Formula & Space group & System & Method & Result \\
\hline
PbSe4 & P2_1, monoclinic & - & r²SCAN+rVV10 & bulk modulus 22 GPa \\
Nb2MgO4(101) & Pnnm, orthorhombic & - & r2SCAN meta-GGA & surface energy 1.83 J/m2 \\
Ni3MgO7 & P6_3, hexagonal & temperature: 300, mass of: Mg, mass: 6.0 & Boltzmann equation in r²SCAN, with Mg's mass set to 6 & mean lattice thermal conductivity at 300 K by the Boltzmann equation in r2SCAN, with one element's mass changed 27.35 W/(m K); lattice thermal conductivity in its best direction at 300 K by the Boltzmann equation in r2SCAN, with one element's mass changed 37.60 W/(m K); lattice thermal conductivity in its worst direction at 300 K by the Boltzmann equation in r2SCAN, with one element's mass changed 6.84 W/(m K); ratio of the best direction's lattice thermal conductivity to the worst's at 300 K by the Boltzmann equation in r2SCAN, with one element's mass changed 5.49; mean lattice thermal conductivity with one isotope of each element at 300 K by the Boltzmann equation in r2SCAN, with one element's mass changed 28.92 W/(m K); mean width of the phonons, as a share of their frequency, at 300 K by the Boltzmann equation in r2SCAN, with one element's mass changed 0.51 % \\
pilsenite (Bi4Te3) & - & - & r²SCAN+D4 & calculated band gap 0.00 eV \\